First-principles data

| Compound | Symmetry | Functional | Result |
|---|---|---|---|
| FeRh$_6$Al$_3$ | No. 11 | r2SCAN | E$_{form}$ -0.68 eV/atom |
| Pb2HfZrO6 | R3 | r2SCAN | ρ 8.99 g/cm³; E$_{compound}$ − E$_{competing}$ phases 26 meV atom⁻¹; E$_{coh}$ per atom 6.21 eV/atom |
| Heusler Pd$_2$MnSn | - | r2SCAN | E$_{form}$ -0.53 eV/atom |
| ordered GeTe$_{0.5}$S$_{0.5}$ | No. 11 | r2SCAN | E$_{form}$ -0.08 eV/atom |